Calculated properties

We ran r2SCAN on AlPd$_{2}$ in Pnma and found that its resistivity at 300 K of a square wire 8 nm wide in r2SCAN, with any correction for spin-orbit coupling is 20.3 μΩ cm, its Drude lifetime of the electrons at 300 K in r2SCAN, with any correction for spin-orbit coupling is 14.7 fs, its phonon-limited resistivity at 77 K by Ziman's formula in r2SCAN, with any correction for spin-orbit coupling is 2.20 μΩ cm, its plasma energy in r2SCAN is 5.05 eV, its rise of the phonon-limited resistivity with temperature at 300 K in r2SCAN, with any correction for spin-orbit coupling is 0.361 % per K and its ratio of the highest to the lowest resistivity by direction in r2SCAN, with any correction for spin-orbit coupling is 2.22.

When CuHf$_{4}$Si$_{4}$(11$\bar{2}$) in C2/m is calculated with r2SCAN, the work function is 4.4 eV.

We ran r2SCAN on Ca2CuIn3 in Cm and found that its phonon-limited resistivity at 300 K along the best direction in r2SCAN, with any correction for spin-orbit coupling is 22.25 μΩ cm.

We ran r2SCAN on Gd4Mo4O11 in Pbam and found that its shear modulus is 70 GPa and its Young's modulus is 184 GPa.

When Sc$_{4}$AsTe$_{3}$ in Cmmm is calculated with r2SCAN+rVV10, for the best-conducting or the mean polarisation (remark: above a zero of ε1 at 1.53 eV that is too damped to count), the energy of the lowest plasmon for the best-conducting or the mean polarisation is 16.85 eV.

We ran r2SCAN+rVV10 on Pt$_{2}$Mo in Immm and found that its bulk modulus is 307 GPa.

We ran linear response in r2SCAN on Mo$_{3}$Ti$_{2}$ in I4/mmm (spin-orbit: if heavy) and found that its electron-phonon coupling λ is 1.07.

When Sb$_{2}$SeS$_{2}$ in Pnma is calculated with HSE06+D3, the energy of formation is -0.2 eV/atom.